First-principles data

Crystal  System  Functional  Vacuum work function [eV]
V2CB  (110) film, about 8 Å thick ({100} on the underlying cubic axes), with Cr for the outermost V  GGA-PBEsol  4.85